First-principles data

PBEsol predicts that Sr4Ti3O10 (I4/mmm) (-1% biaxial strain in the (001) plane) has an energy difference ΔE with respect to the unstrained lattice of 2.673 meV/atom and an average in-plane stress (tensile positive) of -3.516 GPa. r2SCAN predicts that L12 Ni3Sn (biaxially strained by -1.5% in the (001) plane) has a D_calc of 9.901 g/cm3, an average nearest-neighbour interatomic distance of 2.569 Å, a minimum distance from Ni to its nearest neighbors of 2.569 Å, a maximum distance from Ni to its first-shell neighbors of 2.609 Å and an ε_⊥ (normal to the (001) plane) of 1.568 %. BEEF-vdW predicts that BaCdCu2Zn (F222) has a computed band-gap energy of 0.00 eV. rVV10 predicts that PF3 (Ama2) (at 1.5 GPa) has a computed band-gap energy of 5.54 eV.